* YTOS (I4/mmm): r²SCAN E_form -3.2 eV/atom
* Sc3Ge (P4_2/n): r²SCAN+rVV10 E_form -0.6 eV/atom
* actinium (P6_3/mmc), spin-unpolarized: r²SCAN E_form 0.0 eV/atom
* SrNi4Bi12 (Im-3): OFR2 E_form -0.1 eV/atom
* CuPdS2 (Pmna): r²SCAN E_form -0.3 eV/atom
* BaMgSbF (P4/nmm): r²SCAN E_form -2.2 eV/atom
* CuGa2AsSe2 (Cm): r²SCAN E_form -0.5 eV/atom
* TaMnB3 (Cmcm): r²SCAN E_form -0.6 eV/atom
* La5RhGa2 (Pbam): revTPSS E_form -0.5 eV/atom
* 3R-Pr5Ni19: r²SCAN E_form -0.2 eV/atom
* WC-type ruthenium monoboride: GGA-PBEsol E_form -0.4 eV/atom
* Heusler PrAu2In: GGA-PBEsol E_form -0.7 eV/atom
* RbScCl3 (P6_3/mmc): r²SCAN+rVV10 E_form -2.3 eV/atom
* Zr6ZnIn5 (Cmmm): r²SCAN E_form -0.4 eV/atom
* Nd3Ir (Pnma): r²SCAN E_form -0.5 eV/atom
* Ca16N8BrF7 (P-1): HSE E_form -2.0 eV/atom
* PbMg15Zn16S32 (I-4m2): r²SCANh E_form -1.3 eV/atom
* yttrium oxytungstate (P2_12_12_1): r²SCAN E_form -3.3 eV/atom; vs measured: Y2WO6 (P2/c): formation enthalpy = -2929 kJ/mol
* Sn2As2Se5 (P-3m1): HSE06+D3 E_form -0.2 eV/atom
* LiHf2Al5 (Pbam): r²SCAN E_form -0.4 eV/atom
* silver tantalate (C2/m): r²SCAN+rVV10 E_form -2.3 eV/atom
* SrPdCd2 (Cmcm): r²SCAN E_form -0.5 eV/atom
* Ti2ZnN MAX phase: GGA-PBEsol E_form -1.1 eV/atom
* AgGaTeSe (I2_12_12_1): r²SCAN E_form -0.4 eV/atom